DFT results

monoclinic VU2Na3Se6 in C2/m, monoclinic
functional: DFT-r2SCAN
hole eff. mass (a direction): 1.4 mₑ
hole effective mass along the b axis: 13 mₑ
effective hole mass along the ab-plane normal: 33 mₑ